Simulation summary

Calculations on a surface Hf atom (bonded to 6 O, and to N of the adsorbate; 0.9 Å below the adsorbate-free surface's top heavy atom; one of 3 alike) beside the adsorbed product of the step Hf(NMe2)4 → Hf(NMe2)3* + NMe2* on bare monoclinic HfO2(-111) (coverage 0.76 per nm²) with HSE06 ΔSCF on r2SCAN+rVV10 geometries (remark: its lab check passed, but had no case like this; its calibration, in a metal, may not carry over; the product may have lower forms; less sure for a transition metal in a compound) yield a Hf 4f7/2 core-level binding energy (CLBE, from the surface's pre-adsorption vacuum level, aligned to one measured peak) of 21.52 eV.